DFT results

| compound | symmetry | theory | computed E_g^dir [eV] |
|---|---|---|---|
| Li2Sr2Al(PO4)3 | P21/c | r²SCAN | 6.28 |